DFT results

Crystal	Symmetry	System	Theory	Remark	Result
β-N<sub>4</sub>Si<sub>3</sub>	-	hydrogen in an interstitial position neighboring oxygen in an interstitial position, charge 0, spin 1/2, about C1 symmetry, nucleus: Si with 4 N at 1.73 to 1.74 Å, 2.96 Å from the atom with the most spin	r2SCAN on HSE06 geometries	this charge is never the stable one	spin-up minus spin-down electron count in the atom's Voronoi cell -0.001 electrons
Pt	Fm-3m, #225	atomic oxygen adsorbed on the (111) surface, non-reconstructed (332) vicinal, 12.8 Å terraces separated by close-packed type-B steps with triangular microfacets, O occupying fcc step sites 8.3 Å apart along the step, each binding 2 Pt on the step edge and 1 in the terrace	DFT (PBEsol)	-	vertical distance above the unrelaxed step edge 1.13 angstrom; lateral distance from the unrelaxed step edge (positive towards the lower terrace) -0.86 angstrom; shortest oxygen-platinum distance 2.02 angstrom
YAl3N4	Cm	B on N's site, an ordered alloy, on the 2a site with 2 Al + 2 Y neighbours at a mean 1.99 Å, with the pure elements as reservoirs	r2SCAN with HSE06 band edges	not checked against measurements	defect formation energy at mid-gap 3.36 eV; favoured charge state with the Fermi energy at the middle of the band gap 2 e
AlF<sub>2</sub>* → AlF* + F* on Ir(111)	-	-	r2SCAN+rVV10//rev-vdW-DF2	this method puts whole depositions too far uphill	reaction energy for separately adsorbed reactants and products 1.10 eV
gas-phase dissociative electron attachment e⁻ + GaMe2(OCH2CF3) → GaMe(OCH2CF3) + CH3⁻	-	-	PBE0-D3(BJ)//ωB97X-D3(BJ)	not checked against measurements	minimum energy thermochemically required for the reaction at 0 K 3.19 eV
gaseous Se(OH)(OMe)⁺	-	doublet, cation of: hydroxo(methoxo)selenium	ωB97X-D3(BJ)	-	shortest centre–ligand Se–O bond distance 1.683 angstrom; maximum Se–O distance (central atom to ligand) 1.723 angstrom; θ_O-Se-O 99 degrees
clean α-Al<sub>2</sub>O<sub>3</sub>(0001) surface	-	reacted SiMe3(OMe) (split into C3H9OSi (on Al and O) and CH3 (on Al)), at a coverage of 0.73/nm²	r2SCAN on r2SCAN+rVV10 geometries	other products may be lower	vacuum-level shift upon adsorption (vs. the adsorbate-free surface) -0.34 eV
clean GaN(000-1)-(2×2) with Ga adatoms	-	reaction C3H8(g) → CH(CH3)2* + H* (dissociative adsorption; CH(CH3)2 goes to the Ga adatom and H to the N rest atom) at an adatom and the nearest rest atom (bare Ga and bare N), 1.05 nm² surface cell	r2SCAN+rVV10	-	ΔE<sub>ZPE</sub> of the intrinsic activation barrier (adsorbed state → TS) -0.14 eV; change in the transition-state energy on including ZPE, versus separated reactants -0.14 eV; ZPE contribution to the adsorption energy of the precursor state before reaction 0.00 eV; ΔZPE of reaction (separated reactants → product) 0.05 eV
MgO	-	vacant magnesium site neighboring hydrogen in an interstitial position, charge +1, spin 1, about Cs symmetry, nucleus: O with 6 Mg at 2.08 to 2.14 Å, 2.94 Å from the atom with the most spin, mean of 4 alike	DD-PBE0 on HSE06 geometries	HSE06, which gave the structure, may spread the hole too far	¹⁷O Fermi contact term -1.17 MHz; ¹⁷O anisotropic hfi parameter (A∥ − a)/2 -2.19 MHz; ¹⁷O quadrupole coupling constant -0.68 MHz; spin-up minus spin-down electron count in the atom's Voronoi cell 0.023 electrons
bare (111)-oriented gold surface	-	ordered monolayer of the alkyne C10H18 (R-C≡CH → RCC* + ½ H2, R = octyl), coverage 5.49 molecules nm⁻², 2 per surface cell	rev-vdW-DF2	this kind of calculation missed its lab check; without the herringbone reconstruction	monolayer thickness d between the uppermost atoms of the uncoated substrate and of the molecules, neglecting H 12.1 angstrom
OH-terminated amorphous HfO<sub>2</sub> (6.7 OH nm⁻²)	-	bis(ethylcyclopentadienyl)ruthenium adsorbed on a full inhibitor layer of butanethiol (bound by BuSH + OH* → C4H9S* + H2O; 3.3 per nm²), less one molecule per cell,, 1.19 nm² supercell	HSE06-D3(BJ)//r2SCAN+rVV10	not checked against measurements; one patch of a glass that a learned potential made	molecular ΔE<sub>ads</sub> (negative for binding) -1.14 eV
neutral complex [CrOF<sub>4</sub>(H<sub>2</sub>O)] in water	-	singlet with an octahedral ligand arrangement	ωB97M-V/SMD//B3LYP-D4 with 12 explicit outer waters	-	total IAO charge of the explicit outer hydration shell 0.13 e
wurtzite Al0.67Sc0.33N with B on 16.7% of the cation sites	-	(0001) film at +1% biaxial strain, one quasi-random Al24Sc16B8N48 cell	DFT (PBEsol)	the same calculation in r2SCAN+rVV10 missed its lab check	electromechanical coupling coefficient k_t² 23.6 %
CaF2	Fm-3m	fluorite-type structure, in tension along [100], other stresses relaxed	r2SCAN meta-GGA	past the first instability in r2SCAN	bond length d of the most stretched F–F pair at a tensile strain of 27.5% 3.465 angstrom; bond length d of the most stretched F–F pair at a tensile strain of 30% 3.533 angstrom; bond length d of the most stretched F–F pair at a tensile strain of 32.5% 3.601 angstrom; bond length d of the most stretched F–F pair at a tensile strain of 35% 3.669 angstrom; bond length d of the most stretched F–F pair at a tensile strain of 37.5% 3.737 angstrom; bond length d of the most stretched F–F pair at a tensile strain of 40% 3.804 angstrom
gaseous AlCl(NiPr2)	-	name: chloro(diisopropylamido)aluminium	binary-encounter-Bethe (BEB) theory on Hartree-Fock orbitals with an ωB97M-V threshold	not checked against measurements	electron-impact total ionization cross section (TICS) at 50 eV 22.4 Å²; electron-impact total ionization cross section (TICS) at 70 eV 23.7 Å²; electron-impact total ionization cross section (TICS) at 100 eV 22.9 Å²; electron-impact total ionization cross section (TICS) at 200 eV 18.0 Å²; electron-impact total ionization cross section (TICS) at 500 eV 10.4 Å²; electron-impact total ionization cross section (TICS) at 1000 eV 6.29 Å²
amorphous InGaZnO_x (In/Ga/Zn molar ratio 5/1/3)	-	In atom (bonded to 5 O; to 6 O without the defect; 3.02 Å from the defect) at an O vacancy (charge 0; the missing O was bonded to 2 In, 1 Ga and 1 Zn; nearest metals Ga at 1.7 Å, Zn at 1.7 Å, In at 2.5 Å, In at 3.0 Å and Ga at 3.5 Å)	HSE06 on r2SCAN geometries	such values missed their lab check, which had only other elements; a learned potential made the glass	indium-115 quadrupolar coupling C_Q 410 MHz
InP	F-43m, #216	coherent (111) twin boundary, rotational twin, 3% out-of-plane tensile strain, constant-stress energetics (work against the stress included), periodic array with 35 Å spacing	HSE06 on r2SCAN geometries	not checked against measurements; a shift away from the gap comes only from the repetition	calculated band gap reduction -0.003 eV; valence-band offset relative to the perfect crystal (positive when the edge is higher) 0.005 eV; ΔE<sub>c</sub> relative to the perfect crystal (positive = higher in energy) 0.008 eV
Al<sub>7</sub>InN<sub>8</sub>	Cm, #8	indium-site magnesium, chemically ordered alloy	HSE06 hybrid DFT	not checked against measurements	0–0 transition energy for electron capture starting from charge state 0 3.90 eV; Franck–Condon shift for electron capture at charge 0 0.76 eV; average phonon energy ⟨ħω⟩ for electron trapping at a defect of charge 0 72 meV; Huang–Rhys factor S (lower bound, electron capture, q = 0) 10.6; classical nonradiative multiphonon (NMP) barrier for electron capture in charge state 0 3.25 eV; luminescence peak if a centre of charge 0 captures an electron radiatively 3.14 eV
α-cristobalite SiO2(101) with 4.9 single silanols per nm²	-	reaction O-Mg(C5H5)* + NH3 → O-Mg(NH2)* + CpH (co-reactant's ligand exchange; following O-H* + MgCp2 → O-Mg(C5H5)* + CpH; the grafted Mg is bonded to one O and one OH of the surface), 1.63 nm² cell	r2SCAN+rVV10	-	d(H–C) at the TS (bond formed) 1.29 angstrom; d(Mg–N) at the TS (bond formed) 2.02 angstrom; R(N-H) in the transition-state geometry, bond broken 1.54 angstrom; length of the shortest of 5 scissile Mg–C bonds in the TS geometry 2.46 angstrom; TS bond length r(Mg–C), longest of 5 bonds broken in the reaction 3.37 angstrom; ν<sub>i</sub>(TS), lower bound 720 cm^-1
non-crystalline InGaZnO<sub>4</sub>	-	O atom (neighbours Ga at 1.79 Å (which has 3 O), Zn at 1.97 Å (5 O), Zn at 2.00 Å (5 O); 2.6 Å from the defect) at an O vacancy (charge +1; the missing O was bonded to 1 In, 1 Ga and 2 Zn; nearest metals Ga at 1.9 Å, Zn at 2.0 Å, In at 2.5 Å, Zn at 2.6 Å and Zn at 3.3 Å)	r2SCAN meta-GGA	a learned potential made the glass; it may ionize in a larger cell; this form is never the stable one in HSE06	s contribution to the local spin moment in the PAW sphere 0.006 electrons; p-orbital spin population in the atom's PAW sphere 0.054 electrons
Hf<sub>0.5</sub>Zr<sub>0.5</sub>O<sub>2</sub> (polar orthorhombic, No. 29) doped with Lu and Ta on 3.12% and 3.12% of the cation sites respectively	-	all stresses relaxed to zero, one SQS model Hf<sub>15</sub>Zr<sub>15</sub>LuTaO<sub>64</sub>, homogeneous (not domain-wall) switching with polar and spacer layers swapped	HSE06 on r2SCAN+rVV10 geometries	another path to the same state is lower	calculated bandgap (at the transition state) 5.8 eV
wz-Al<sub>0.67</sub>Sc<sub>0.33</sub>N with Ge and compensating vacancies on 6.25% and 2.08% of the cation lattice sites, respectively	-	σ = 0, single SQS configuration, Al<sub>28</sub>Sc<sub>16</sub>Ge<sub>3</sub>N<sub>48</sub>	r2SCAN meta-GGA	-	longitudinal wave velocity along the c axis at constant electric displacement 8.49 km s⁻¹
substrate-free ZrO<sub>2</sub> film 8 cation layers thick, cut parallel to the (110) plane of the monoclinic P21/c crystal	-	O → 2 F substitution, 1 per 39 Å² on each side	r2SCAN+rVV10	not checked against measurements	cation layer 1–2 spacing (surface layer = 1, avg. of both sides) 1.419 angstrom; cation layer 2–3 spacing (surface layer = 1, avg. of both sides) 2.181 angstrom; cation layer 3–4 spacing (surface layer = 1, avg. of both sides) 1.494 angstrom; cation layer 4–5 spacing (surface layer = 1, avg. of both sides) 2.146 angstrom
Ga-Zn-O in the amorphous phase (Ga:Zn at. ratio 1:5)	-	Zn atom (neighbours O at 1.90, 1.98, 1.99 and 2.09 Å; nearest metal Zn at 2.66 Å; 2.4 Å from the defect) at interstitial H (charge 0; as H on metal; nearest metals Zn at 1.7 Å, Zn at 1.8 Å, Zn at 2.4 Å, Zn at 2.7 Å and Zn at 3.4 Å)	r2SCAN meta-GGA	a learned potential made the glass; the structure isn't a minimum in HSE06; the isotropic part lacks core polarization; this form is never the stable one in HSE06	isotropic HFCC of ⁶⁷Zn -13.7 MHz; principal ⁶⁷Zn HFCC (smallest in magnitude) -13.3 MHz; principal ⁶⁷Zn hyperfine coupling constant of intermediate magnitude -13.8 MHz; ⁶⁷Zn hyperfine coupling A<sub>zz</sub> (largest-magnitude principal value) -14.0 MHz
Lu-doped polar orthorhombic Hf<sub>0.5</sub>Zr<sub>0.5</sub>O<sub>2</sub> (Pca2₁) with Lu on 6.25% of cation sites and charge-compensating vacancies on 1.56% of O sites	-	(111) film, biaxial strain ε = +2%, one quasi-random cation arrangement in a Hf<sub>15</sub>Zr<sub>15</sub>Lu<sub>2</sub>O<sub>63</sub> cell	r2SCAN+rVV10	-	volumetric mass density 8.127 g cm⁻³; effective IR-active phonon frequency 279 cm^-1
the aqueous cleavage of the Si-N bond of Si(NH2)3-N(SiH3)2 (a cluster model of silicon nitride) by HF with acetic acid	-	3 further explicit waters, etchant at 1 mol/L, its parts already together, associative path	r2SCAN-D4/SMD//B3LYP-D4	this method missed its lab check; the change with temperature is unreliable; probably overstates the barrier, as another protonated group would leave first; another path, with a much lower barrier, may be taken instead; ωB97M-V's Si-N barriers are far below those from measured etch rates	decadic logarithm of the Eyring–Polanyi rate per bond in s⁻¹ at 80 °C with the pre-formed etchant complex at 1 mol dm⁻³ 0.5
zinc-blende AlAs	F-43m	Cu migration by the interstitial mechanism, path: the lowest for long-range travel, charge +1	HSE06 hybrid DFT	not checked against measurements	diffusion barrier 0.34 eV; volume of migration, defined as +∂E<sub>m</sub>/∂p -0.8 Å³; slope of migration energy vs. tensile biaxial strain in the (001) plane 4 meV/%; min. dE_m/dε over orientations (uniaxial stress ∥ [110], tensile ε > 0) 0 meV/%; highest change in migration barrier per unit tensile strain over all orientations, uniaxial stress along [110] 4 meV/%
BO* dissociation to B* and O* on the Al/Sc-terminated Al<sub>3</sub>Sc(111) surface	-	-	harmonic transition-state theory on r2SCAN+rVV10//rev-vdW-DF2	the same calculation in rev-vdW-DF2 missed its lab check on barriers; the saddle has no imaginary mode on a rigid slab; the surface itself rearranges	log10(k<sub>f</sub>/s⁻¹) at 200 °C 7.2; log10(k<sub>f</sub>/s⁻¹) at 300 °C 8.1; log10(k<sub>f</sub>/s⁻¹) at 400 °C 8.8
Ta	Im-3m	Cd on Ta's site	r2SCAN meta-GGA	the same calculation in PBEsol missed its lab check	V<sub>rel</sub> 1.7 Å³; formation energy sensitivity to equibiaxial tensile strain in the (110) plane, ∂E<sub>form</sub>/∂ε -20 meV/%; strain coefficient of the formation energy for uniaxial stress along [100], tension positive -5 meV/%
amorphous InGaZnO_x (In/Ga/Zn molar ratio 1/1/2)	-	O atom (bonded to 2 Ga and 1 Zn; 2.84 Å from the defect) at an O vacancy holding one H (charge +1; as H on metal; the missing O was bonded to 2 Ga and 1 Zn; nearest metals Ga at 1.8 Å, Ga at 2.1 Å, Ga at 3.2 Å, Zn at 3.4 Å and Zn at 3.4 Å)	LAK on r2SCAN geometries	such values missed their lab check; a learned potential made the glass; includes a lasting rearrangement of the glass	¹⁷O QCC (C_Q) -5.30 MHz
AlN	-	migration of the gold interstitial, path: the lowest for long-range travel within one plane, charge -1	r2SCAN meta-GGA	a rival form or path lies close; not checked against measurements	activation energy for migration under hydrostatic strain, volume change -1.5% 0.568 eV; activation energy for migration under hydrostatic strain, volume change +1.5% 0.461 eV; hopping barrier for (001) biaxial strain of -2% 0.581 eV; hopping barrier for (001) biaxial strain of +2% 0.445 eV; E<sub>m</sub> under [100] uniaxial stress at -1% strain (most favourable orientation) 0.506 eV; E<sub>m</sub> under [100] uniaxial stress at +1% strain (most favourable orientation) 0.500 eV
clean (010)-oriented NiSi surface (Pnma convention, b shorter than a and c)	-	surface Si atom (bonded to 4 Ni and Si, and to Si of the adsorbate; 0.1 Å above the adsorbate-free surface's top heavy atom) beside reacted SiCl4 (split into Cl3Si (on Ni and Si) and Cl (on Si)), at a coverage of 0.89/nm²	PBEsol ΔSCF on r2SCAN+rVV10 geometries	its lab check passed, but had no case like this; the thin slab distorts; the surface is metastable, as it has a lower form; other products may be lower	Si 2p3/2 XPS peak position on a Fermi-referenced binding-energy scale calibrated with one measured line 99.39 eV; Si 2p3/2 chemical shift referenced to the substrate's own Si 2p3/2 line -0.37 eV